tungsten hydride (WH) (space group P63/mmc), biaxially strained by -4.5% in the (0001) plane, cell otherwise fixed / HSE / lowest optical-branch frequency at the BZ center (negative for an imaginary mode): 166.5 1/cm
lead magnesium hydride (PbMg2H6) (space group P4/mmm) / vdW-DF-C09 / lowest optical-branch frequency at the BZ center (negative for an imaginary mode): -135.2 1/cm
scheelite-type CaMoO4 / r²SCAN / lowest optical-branch frequency at the BZ center (negative for an imaginary mode): 113.4 1/cm / average ε∞: 3.746 / zero-frequency electronic refractive index (directional average): 1.935 / optical birefringence (extraordinary minus ordinary): 0.003 [expt.: refractive index 1.97, size of the birefringence 0.011 (powellite, at 589 nm)]
gallium tantalum niobium oxide (Ga2TaNbO8) (space group P2) / SevenNet-0+D3(BJ) (machine-learned potential) / lowest optical-branch frequency at the BZ center (negative for an imaginary mode): 116.2 1/cm
GeO2 (space group I4/m) / HSE / lowest optical-branch frequency at the BZ center (negative for an imaginary mode): 142.8 1/cm
TiSi2S6 (space group P-31m) / GGA-PBEsol / lowest optical-branch frequency at the BZ center (negative for an imaginary mode): 159.6 1/cm
Sn7S5Se2 (space group R-3m), using the Pb7S5Se2 cell parameters / r²SCAN / lowest optical-branch frequency at the BZ center (negative for an imaginary mode): -109.1 1/cm
V-Ni compound V5Ni (space group Cmmm) / SevenNet-0 (machine-learned potential) / lowest optical-branch frequency at the BZ center (negative for an imaginary mode): 48.70 1/cm
gadolinium copper oxide (GdCuO2) (space group P63/mmc), biaxially strained by -3% in the (0001) plane, cell otherwise fixed / rigid-ion Morse (force field) (remark: doubtful: it relaxed to a cell whose proportions differ from the given one's by over 8%) / lowest optical-branch frequency at the BZ center (negative for an imaginary mode): -37.21 1/cm
TlAsF6 (space group R-3), biaxially strained by +3% in the (11-20) plane / r²SCAN (remark: doubtful: two programs disagree under PBEsol) / lowest optical-branch frequency at the BZ center (negative for an imaginary mode): 35.98 1/cm
In3AlP2As2 (space group C2) / r²SCAN / lowest optical-branch frequency at the BZ center (negative for an imaginary mode): 66.96 1/cm
barium ruthenium nitride (BaRuN) (space group P42/mmc) / GGA-PBEsol / lowest optical-branch frequency at the BZ center (negative for an imaginary mode): 70.45 1/cm
B20 FeSi, biaxially strained by +1% in the (001) plane / PET-MAD-S 1.6 (machine-learned potential) / lowest optical-branch frequency at the BZ center (negative for an imaginary mode): 201.2 1/cm / lattice thermal conductivity at 300 K, averaged over x, y and z: 15.15 W m⁻¹ K⁻¹ / directionally averaged lattice thermal conductivity at 300 K without isotope scattering: 15.37 W m⁻¹ K⁻¹ [expt.: unstrained FeSi (P213): thermal conductivity 10.1 W/(m K) (293 K)]
W2Mo3C5 (space group P-6m2) / MACE-MPA-0 (machine-learned potential) / lowest optical-branch frequency at the BZ center (negative for an imaginary mode): 71.78 1/cm
indium gallium antimonide (In4GaSb5) (space group Imm2) / r²SCAN / lowest optical-branch frequency at the BZ center (negative for an imaginary mode): 37.74 1/cm
Rb2LiRhF6 (space group Fm-3m) / PET-OMat-S+D3(BJ) (machine-learned potential) / lowest optical-branch frequency at the BZ center (negative for an imaginary mode): 98.60 1/cm
Ca2MgTe3 (space group P-3m1) / SevenNet-0 (machine-learned potential) / lowest optical-branch frequency at the BZ center (negative for an imaginary mode): 58.40 1/cm
Ga2GeTe (space group I-42d) / GGA-PBEsol / lowest optical-branch frequency at the BZ center (negative for an imaginary mode): 53.65 1/cm
Zr-Zn compound Zr5Zn (space group P4/mmm) / HSE / lowest optical-branch frequency at the BZ center (negative for an imaginary mode): 76.51 1/cm
Sn3Ge4C (space group P3m1), pressure: 3 GPa / GGA-PBEsol / lowest optical-branch frequency at the BZ center (negative for an imaginary mode): 23.19 1/cm
L21 NbCo2Al / HSE03 / lowest optical-branch frequency at the BZ center (negative for an imaginary mode): 214.3 1/cm
C40 CrSi2 (space group P6222), uniaxial strain ε = +3% along [11-20] / r²SCAN / lowest optical-branch frequency at the BZ center (negative for an imaginary mode): 204.5 1/cm
alpha-quartz SiO2 / r²SCAN / lowest optical-branch frequency at the BZ center (negative for an imaginary mode): 129.2 1/cm / average ε∞: 2.383 / zero-frequency electronic refractive index (directional average): 1.544 / optical birefringence (extraordinary minus ordinary): 0.009 [expt.: electronic permittivity 2.4 (α-quartz), refractive index 1.5442 (quartz, at 589 nm, 293 K), size of the birefringence 0.009 (quartz, approximate value)]
sodium vanadium chloride (NaVCl6) (space group R-3) / PET-OMAD-S (machine-learned potential) / lowest optical-branch frequency at the BZ center (negative for an imaginary mode): 52.83 1/cm